According to r²SCAN, interstitial Au in luzonite Ga3AlAs4 (P-43m) (an ordered alloy) has a distance from the Au atom to its nearest neighbour, As (charge -1) of 2.41 Å.